First-principles data

| formula | symmetry | case | theory | remark | result |
|---|---|---|---|---|---|
| hafnium atom replacing selenium in a free-standing 2H-WSe$_{2}$ monolayer | - | - | r2SCAN+rVV10 + SOC | such values missed their lab check | transition level above valence band (+1/0) -0.18 eV; transition level below conduction band (+1/0) 1.59 eV; transition level relative to the vacuum level (+1/0) -5.27 eV |
| Zn substituting for Al at the Σ5 (210)[001] symmetric tilt grain boundary in L12 Al3Sc | - | one solute atom per 1.12 nm² | PBEsol | not checked against measurements | segregation energy from a substitutional site in bulk Al3Sc (negative if bound) (most stable site) -0.28 eV |
| gas-phase reaction RhCl(CO)2 + NH3 → Rh(NH2)(CO)2 + HCl | - | - | r2SCAN-D4//PBE0-D3(BJ) | not checked against measurements | reaction enthalpy at 298 K 79.0 kJ/mol |
| β-Si$_{3}$N$_{4}$(0001) with surface densities of 6.0 nm⁻² for NH$_{2}$ and 6.0 nm⁻² for NH | - | band of the antisymmetric Si-N stretch of NH bonded to two Si (one mode per cell) at the reacting site after the step N-H* + SiMe3Cl → N-SiMe3* + HCl, 1.5 nm² surface cell | rev-vdW-DF2 | such values missed their lab check in r2SCAN+rVV10; the product may have lower forms | harmonic wavenumber 965 cm-1 |
| clean Ge(001)-2×1, strained by +1.5% in its plane | - | reaction SiHCl3(g) → SiHCl2* + Cl* (dissociative adsorption; the two halves go to facing atoms of two dimer rows) at whichever two nearby dimer atoms give the lowest path (bare Ge and bare Ge), 2.64 nm² cell | HSE06-D3(BJ)//r2SCAN+rVV10 | r2SCAN+rVV10 missed its lab check on barriers | activation barrier (from the adsorbed state) 0.06 eV; transition-state energy (relative to the separated reactants) -0.62 eV; reverse barrier 0.81 eV; overall barrier (largest rise from any state to a later one) 0.06 eV |
| TaN | P-6m2 | B migration by the interstitial mechanism, at rest B takes a site of N and pushes that atom out, in the fastest direction, within the (001) plane | r2SCAN+rVV10 + harmonic transition-state theory on rescaled r2SCAN geometries and vibrations | not checked against measurements; the path seems to pass a lower site, so the real barrier is higher; most of the impurity would be trapped at vacancies, so a measured diffusivity would be lower; reaching this path from the most stable site may cost more | log10 of the diffusivity in m²/s (100 °C) -14.4; log10 of the diffusivity in m²/s (400 °C) -11.0; log10 of the diffusivity in m²/s (800 °C) -9.5; activation energy of diffusion (Arrhenius slope at 400 °C) 0.56 eV; log10 of the diffusion prefactor D0 in m²/s (400 °C) -6.8 |
| clean Si0.75Ge0.25(001)-2×1 | - | band of the umbrella of GeH3 bonded to Si (one mode per cell) at the reacting site after the step GeH4(g) → GeH3* + H* (at the two atoms of one dimer (bare Si and bare Si)), 2.4 nm² surface cell | rev-vdW-DF2 | not checked against measurements; the product may have lower forms | infrared intensity (per cell, field normal to the surface) 77 km/mol |
| cyclo[CH(SiI)CHCHCHCH]* -> cyclo[CH(Si)CHCHCHCH]* + I* on Si-terminated CoSi$_{2}$(111) | - | - | harmonic transition-state theory on r2SCAN+rVV10//rev-vdW-DF2 | the same calculation in rev-vdW-DF2 missed its lab check on barriers | log10 of the forward rate constant in s⁻¹ (200 °C) 10.5; log10 of the forward rate constant in s⁻¹ (300 °C) 11.3; log10 of the forward rate constant in s⁻¹ (400 °C) 11.8; log10 of the backward rate constant in s⁻¹ (300 °C, per site at unit coverages) 4.7 |
| the reaction Cu(acac)2* → Cu(acac)* + acac* on Al-terminated θ-CuAl2(001) precovered with 10.9 O per nm² | - | 1.83 nm² cell, acac: acetylacetonate | harmonic transition-state theory on r2SCAN+rVV10//rev-vdW-DF2 | the same calculation in rev-vdW-DF2 missed its lab check on clean surfaces' barriers; the layer has a lower arrangement that the search missed; the surface itself rearranges; counts from the reactant's rearranged layer; the top may be too high, as its layer is in a higher form than the reactant's; only an estimate, as no saddle converged; further bonds break past the saddle | log10 of the reaction probability per collision from the gas (300 °C, if the layer doesn't block it) 0.0 |
| rock-salt MgO with 2 Be for Mg in 16 formula units | - | one quasi-random cell, (111) film clamped to the lattice of TiN, space group P1, pseudocubic axes a ≤ b ≤ c, single domain at 0 K and fixed strain | LDA | the same calculation in r2SCAN+rVV10 missed its lab check; r2SCAN+rVV10 misses the rise in permittivity seen in real (Be,Mg)O films | lowest principal static permittivity 9.40; middle principal static permittivity 10.1; highest principal static permittivity 10.5 |
| oxygen vacancy, low-density amorphous InGaZnO$_{4}$, 5.24 g/cc | - | simulation cell of 168 atoms, sample ID 2 | HISS + transition-state theory with r2SCAN prefactors | a learned potential made the glass; not checked against measurements | log10 of the defect's diffusivity in cm²/s (at 100 °C, Fermi level at the conduction band minimum, with trapping at charge 0) -32.7; log10 of the defect's diffusivity in cm²/s (at 200 °C, Fermi level at the conduction band minimum, with trapping at charge 0) -25.9; log10 of the defect's diffusivity in cm²/s (at 300 °C, Fermi level at the conduction band minimum, with trapping at charge 0) -21.6; log10 of the defect's diffusivity in cm²/s (at 400 °C, Fermi level at the conduction band minimum, with trapping at charge 0) -18.5 |
| amorphous 3:1:2 indium-gallium-zinc oxide | - | O atom (neighbours Ga at 1.94 Å (which has 6 O), Zn at 1.99 Å (5 O), In at 2.05 Å (3 O), Zn at 2.33 Å (5 O); 3.69 Å from the defect) at an O vacancy (charge +1; the missing O was bonded to 1 In, 2 Ga and 1 Zn; nearest metals In at 1.8 Å, Ga at 2.1 Å, Zn at 2.1 Å, Ga at 2.2 Å and In at 3.8 Å) | r2SCAN | a learned potential made the glass; it may ionize in a larger cell; this form is never the stable one in HSE06 | net s spin on the atom (in its PAW sphere) 0.003 electrons; net p spin on the atom (in its PAW sphere) 0.033 electrons |